Computed values

| crystal | space group | system | functional | result |
|---|---|---|---|---|
| TlSe-type TlInS2 | I4/mcm | temperature: 300, bands: hse06, carriers: electrons, doping: 19 | r²SCAN's bands fitted to HSE06's (with spin-orbit coupling) | band gap used in the calculation (HSE06 with spin-orbit coupling) 1.18 eV |
| CsRbCd2MnTe4 | Ima2 | - | r²SCAN+rVV10 | magnetic moment 0.00 μ_B/atom |
| ScMgAg2 | Fm-3m | - | r2SCAN | ΔHf -0.27 eV atom⁻¹ |
| CaAlO(BO3) | C2/c | - | r2SCAN | high-frequency dielectric constant 2.55; lowest zone-centre optical mode frequency 82 cm-1; highest Γ-point phonon frequency including LO–TO splitting 1392 cm-1 |
| BeTaBO5 | P21/c | - | r2SCAN | B0 195 GPa |
| Nb2MoSe | P42/nbc | - | r2SCAN | modulus of elasticity in shear 67 GPa; Young's modulus (Y) 179 GPa |
| InGe3Te | P3m1 | - | r²SCAN+rVV10 | magnetic moment 0.00 μ_B/atom |
| LiTiO2 | I41/amd | - | r2SCAN | average volume per atom 8.6 A^3/atom |